SiSiSi adsorbed on Ru(10-15); rev-vdW-DF2 (remark: this method missed its lab check; an adsorbate's atoms are at most weakly bonded to each other; some starts fell apart, so it may be short-lived); formation energy ΔEf with respect to gaseous SiH4 and H2 -6.49 eV
Mo(cyclo[CCHCHCHCH])CpCl2 adsorbed on Mo(110); r2SCAN+rVV10//rev-vdW-DF2 (remark: the same calculation in rev-vdW-DF2 missed its lab check; some starts fell apart, so it may be short-lived); formation energy w.r.t. Mo(s) + CH4(g) + HCl(g) + H2(g) 5.32 eV
N on O's site in amorphous InGaZnO4, at an O site originally bonded to Ga at 1.92 Å, Zn at 2.00 Å, Ga at 2.11 Å, In at 2.25 Å, Fermi level at the conduction band minimum, against ½N2 and ½O2; HSE06 (relaxed in HSE06) (remark: a learned potential made the glass; not checked against measurements, and a related check on crystals missed; one site in one model); formation energy of the defect in the +1 charge state 5.77 eV; formation energy of the defect in the 0 charge state 4.88 eV; formation energy of the defect in the -1 charge state 3.69 eV